compound  system  functional  effective coordination number (ECN) of La  mean bond length around La [angstrom]  effective coordination number (ECN) of Hf  mean bond length around Hf [angstrom]  effective coordination number (ECN) of O  mean bond length around O [angstrom]
P21/c HfO2 co-doped with 3.12% La on the cation sublattice and 1.56% H on the anion sublattice  zero external stress, random alloy modelled by one Hf31LaO63H SQS  r2SCAN+rVV10  6.6  2.326  6.7  2.126  3.4  2.131